{"compound": "Mg5CoO6", "space_group": "C2/m", "method": "r2SCAN+U", "electron density-of-states effective mass [m_0]": 19, "effective density of states for electrons at T = 300 K [cm^-3]": 2.1e+21, "energy distance to the next-lowest conduction band with the same spin orientation [eV]": 1.22, "effective mass of a hole (m*_h) [m_0]": 6.1, "hole DOS effective mass [m_0]": 10, "hole effective density of states (Nv) at 300 K [cm^-3]": 8e+20}
{"compound": "LiNp2MoO8", "space_group": "Cmmm", "method": "r2SCAN", "electron density-of-states effective mass [m_0]": 1.4, "effective density of states for electrons at T = 300 K [cm^-3]": 4.1e+19, "energy distance to the next-lowest conduction band with the same spin orientation [eV]": 0.69, "effective mass of a hole (m*_h) [m_0]": 9.1, "hole DOS effective mass [m_0]": 10, "hole effective density of states (Nv) at 300 K [cm^-3]": 8.3e+20}
{"compound": "K4GdNp3O12", "space_group": "Im-3m", "method": "r2SCAN", "electron density-of-states effective mass [m_0]": 6.5, "effective density of states for electrons at T = 300 K [cm^-3]": 4.2e+20, "energy distance to the next-lowest conduction band with the same spin orientation [eV]": 0.00, "effective mass of a hole (m*_h) [m_0]": 10, "hole DOS effective mass [m_0]": 6.9, "hole effective density of states (Nv) at 300 K [cm^-3]": 4.5e+20}
{"compound": "KCuP3O9", "space_group": "P1", "method": "r2SCAN", "electron density-of-states effective mass [m_0]": 10, "effective density of states for electrons at T = 300 K [cm^-3]": 8.5e+20, "energy distance to the next-lowest conduction band with the same spin orientation [eV]": 3.36, "energy offset to the CBM of the other spin channel [eV]": 3.33, "effective mass of a hole (m*_h) [m_0]": 36, "hole DOS effective mass [m_0]": 11}
{"compound": "Na2TlTaO4", "space_group": "I-42m", "method": "r2SCAN", "electron density-of-states effective mass [m_0]": 1.7, "effective density of states for electrons at T = 300 K [cm^-3]": 5.7e+19, "E_CB2 − E_CB1 [eV]": 1.27, "effective mass of a hole (m*_h) [m_0]": 2.5, "hole DOS effective mass [m_0]": 7.9, "hole effective density of states (Nv) at 300 K [cm^-3]": 5.6e+20}
{"compound": "ZnCoTe3O8", "space_group": "C2", "method": "r2SCAN+U", "electron density-of-states effective mass [m_0]": 4.9, "effective density of states for electrons at T = 300 K [cm^-3]": 2.8e+20, "energy distance to the next-lowest conduction band with the same spin orientation [eV]": 0.06, "effective mass of a hole (m*_h) [m_0]": 9.5, "hole DOS effective mass [m_0]": 6.5, "hole effective density of states (Nv) at 300 K [cm^-3]": 4.1e+20}
{"compound": "Rb3TlCr2O8", "space_group": "P-3m1", "method": "r2SCAN", "electron density-of-states effective mass [m_0]": 8.4, "effective density of states for electrons at T = 300 K [cm^-3]": 6.1e+20, "E_CB2 − E_CB1 [eV]": 0.00, "effective mass of a hole (m*_h) [m_0]": 5.7, "hole DOS effective mass [m_0]": 8.7, "hole effective density of states (Nv) at 300 K [cm^-3]": 6.4e+20}
{"compound": "FrKI2", "space_group": "R-3m", "method": "r2SCAN+rVV10", "electron density-of-states effective mass [m_0]": 0.33, "effective density of states for electrons at T = 300 K [cm^-3]": 4.8e+18, "E_CB2 − E_CB1 [eV]": 1.62, "effective mass of a hole (m*_h) [m_0]": 2.7, "hole DOS effective mass [m_0]": 3.6, "hole effective density of states (Nv) at 300 K [cm^-3]": 1.7e+20}
{"compound": "Ni2PtF8", "space_group": "C2/m", "method": "r2SCAN+U", "electron density-of-states effective mass [m_0]": 5.7, "effective density of states for electrons at T = 300 K [cm^-3]": 3.4e+20, "energy distance to the next-lowest conduction band with the same spin orientation [eV]": 0.05, "effective mass of a hole (m*_h) [m_0]": 12, "hole DOS effective mass [m_0]": 15, "hole effective density of states (Nv) at 300 K [cm^-3]": 1.5e+21}
{"compound": "Na3Tl3MgCl8", "space_group": "R-3m", "method": "r2SCAN+rVV10", "electron density-of-states effective mass [m_0]": 0.63, "effective density of states for electrons at T = 300 K [cm^-3]": 1.3e+19, "E_CB2 − E_CB1 [eV]": 0.53, "effective mass of a hole (m*_h) [m_0]": 0.96, "hole DOS effective mass [m_0]": 1.4, "hole effective density of states (Nv) at 300 K [cm^-3]": 4.1e+19}
{"compound": "Cs2Ag2PaTe4", "space_group": "C222", "method": "r2SCAN+rVV10", "electron density-of-states effective mass [m_0]": 17, "effective density of states for electrons at T = 300 K [cm^-3]": 1.7e+21, "energy distance to the next-lowest conduction band with the same spin orientation [eV]": 0.00, "hole DOS effective mass [m_0]": 17, "hole effective density of states (Nv) at 300 K [cm^-3]": 1.7e+21, "E(VB) − E(VB−1) in the spin channel of the valence-band maximum [eV]": 0.41}
{"compound": "SrMg3SiN4", "space_group": "I41/a", "method": "r2SCAN", "electron density-of-states effective mass [m_0]": 0.34, "effective density of states for electrons at T = 300 K [cm^-3]": 4.9e+18, "E_CB2 − E_CB1 [eV]": 0.22, "effective mass of a hole (m*_h) [m_0]": 2.5, "hole DOS effective mass [m_0]": 4.1, "hole effective density of states (Nv) at 300 K [cm^-3]": 2.1e+20}
{"compound": "NiTaO(PO4)2", "space_group": "Pnma", "method": "r2SCAN+U", "electron density-of-states effective mass [m_0]": 11, "effective density of states for electrons at T = 300 K [cm^-3]": 9.2e+20, "energy distance to the next-lowest conduction band with the same spin orientation [eV]": 0.09, "effective mass of a hole (m*_h) [m_0]": 6.9, "hole DOS effective mass [m_0]": 7.6, "hole effective density of states (Nv) at 300 K [cm^-3]": 5.2e+20}
{"compound": "TlAcI", "space_group": "R-3m", "method": "r2SCAN+rVV10", "electron density-of-states effective mass [m_0]": 1.4, "effective density of states for electrons at T = 300 K [cm^-3]": 4.4e+19, "E_CB2 − E_CB1 [eV]": 0.73, "effective mass of a hole (m*_h) [m_0]": 0.82, "hole DOS effective mass [m_0]": 0.77, "hole effective density of states (Nv) at 300 K [cm^-3]": 1.7e+19}
{"compound": "PbFeIO6", "space_group": "P312", "method": "r2SCAN", "electron density-of-states effective mass [m_0]": 3.2, "effective density of states for electrons at T = 300 K [cm^-3]": 1.4e+20, "energy distance to the next-lowest conduction band with the same spin orientation [eV]": 0.17, "effective mass of a hole (m*_h) [m_0]": 2.0, "hole DOS effective mass [m_0]": 2.8, "hole effective density of states (Nv) at 300 K [cm^-3]": 1.1e+20}
{"compound": "Fr2GeF6", "space_group": "P-3m1", "method": "r2SCAN", "electron density-of-states effective mass [m_0]": 0.45, "effective density of states for electrons at T = 300 K [cm^-3]": 7.7e+18, "E_CB2 − E_CB1 [eV]": 2.43, "effective mass of a hole (m*_h) [m_0]": 22, "hole DOS effective mass [m_0]": 21, "hole effective density of states (Nv) at 300 K [cm^-3]": 2.4e+21}
{"compound": "CsLa(CO3)2", "space_group": "C2/c", "method": "r2SCAN", "electron density-of-states effective mass [m_0]": 2.5, "effective density of states for electrons at T = 300 K [cm^-3]": 9.9e+19, "E_CB2 − E_CB1 [eV]": 0.12, "effective mass of a hole (m*_h) [m_0]": 6.8, "hole DOS effective mass [m_0]": 8.1, "hole effective density of states (Nv) at 300 K [cm^-3]": 5.8e+20}
{"compound": "Li4I3Br", "space_group": "Pmn21", "method": "r2SCAN+rVV10", "electron density-of-states effective mass [m_0]": 0.37, "effective density of states for electrons at T = 300 K [cm^-3]": 5.6e+18, "E_CB2 − E_CB1 [eV]": 0.83, "effective mass of a hole (m*_h) [m_0]": 2.9, "hole DOS effective mass [m_0]": 5.7, "hole effective density of states (Nv) at 300 K [cm^-3]": 3.4e+20}
{"compound": "RaSr2MgSi2O8", "space_group": "P-3m1", "method": "r2SCAN", "electron density-of-states effective mass [m_0]": 0.39, "effective density of states for electrons at T = 300 K [cm^-3]": 6.1e+18, "E_CB2 − E_CB1 [eV]": 0.67, "effective mass of a hole (m*_h) [m_0]": 2.5, "hole DOS effective mass [m_0]": 4.0, "hole effective density of states (Nv) at 300 K [cm^-3]": 2e+20}
{"compound": "K2BaNp2S7", "space_group": "I4/mmm", "method": "r2SCAN+rVV10", "electron density-of-states effective mass [m_0]": 5.2, "effective density of states for electrons at T = 300 K [cm^-3]": 3e+20, "energy distance to the next-lowest conduction band with the same spin orientation [eV]": 0.11, "effective mass of a hole (m*_h) [m_0]": 1.5, "hole DOS effective mass [m_0]": 2.1, "hole effective density of states (Nv) at 300 K [cm^-3]": 7.4e+19}
{"compound": "MgZnS2", "space_group": "Pmc21", "method": "r2SCAN", "electron density-of-states effective mass [m_0]": 0.25, "effective density of states for electrons at T = 300 K [cm^-3]": 3.1e+18, "E_CB2 − E_CB1 [eV]": 0.82, "effective mass of a hole (m*_h) [m_0]": 1.7, "hole DOS effective mass [m_0]": 3.1, "hole effective density of states (Nv) at 300 K [cm^-3]": 1.4e+20}
{"compound": "LaMo2O6", "space_group": "P21", "method": "r2SCAN+U", "electron density-of-states effective mass [m_0]": 23, "effective density of states for electrons at T = 300 K [cm^-3]": 2.8e+21, "energy distance to the next-lowest conduction band with the same spin orientation [eV]": 0.00, "effective mass of a hole (m*_h) [m_0]": 6.3, "hole DOS effective mass [m_0]": 5.9, "hole effective density of states (Nv) at 300 K [cm^-3]": 3.6e+20}
{"compound": "LiTlSiF6", "space_group": "P312", "method": "r2SCAN", "electron density-of-states effective mass [m_0]": 2.1, "effective density of states for electrons at T = 300 K [cm^-3]": 7.7e+19, "E_CB2 − E_CB1 [eV]": 1.55, "effective mass of a hole (m*_h) [m_0]": 1.4, "hole DOS effective mass [m_0]": 2.4, "hole effective density of states (Nv) at 300 K [cm^-3]": 9.4e+19}
{"compound": "HgMnI2", "space_group": "R-3m", "method": "r2SCAN+U+rVV10", "electron density-of-states effective mass [m_0]": 3.7, "effective density of states for electrons at T = 300 K [cm^-3]": 1.8e+20, "energy distance to the next-lowest conduction band with the same spin orientation [eV]": 0.39, "effective mass of a hole (m*_h) [m_0]": 1.6, "hole DOS effective mass [m_0]": 5.0, "hole effective density of states (Nv) at 300 K [cm^-3]": 2.8e+20}